Within HSE06 on r²SCAN geometries, an O atom (bonded to 2 In, 1 Ga and 1 Zn; 2.58 Å from the defect) at an O vacancy (charge 0; the missing O was bonded to 1 In, 2 Ga and 1 Zn; nearest metals In at 1.6 Å, Zn at 2.0 Å, Ga at 2.3 Å, Ga at 2.5 Å and Ga at 2.8 Å) in InGaZnO4 in the amorphous state (remark: such values missed their lab check; a learned potential made the glass) is found to have a quadrupole coupling C_Q of ¹⁷O of 4.74 MHz.